We ran r²SCANh on LiMnCl3 in R-3 and found that its net magnetization is 1.0 μB per atom.
We ran LDA on the Sc_Cu defect in anti-ReO3 Cu3N (on 1 of 24 sublattice sites) (remark: doubtful: it includes the strain energy of another functional's geometry) and found that its substitution energy is -1.1 eV.
We ran r2SCAN on orthorhombic SrCuZn3 in Cmcm, #63 and found that its ΔH_f is -0.2 eV/atom.
When the (101) surface of Zr4NiCu in P4/mcc (6.0 Å film) is calculated with HISS+SOC (remark: doubtful: it includes the strain energy of another functional's geometry), the surface energy γ is 1.8 J m⁻².